Calculated properties

ErCo3Si2 (Imma) | r2SCAN | cell volume per atom 13 Å^3/atom
Na₂LiBiO₄ (P4₂/mnm) | r2SCAN+rVV10 | cell volume per atom 12 Å^3/atom